The point defect V<sub>La</sub><sup>0</sup> in lanthanum aluminum germanide [P-6m2] (24 atoms per supercell, pure elements as reference) was studied in MACE-MPA-0 (machine-learned potential), where its formation energy equals 3.30 eV.

Within OFR2, Co substituting for Ni (site 1 of 3) in Pt5Ni3Si8 [Pm] (1 in 6) (remark: doubtful: it includes the strain energy of another functional's geometry) is found to have a substitution energy of -0.20 eV.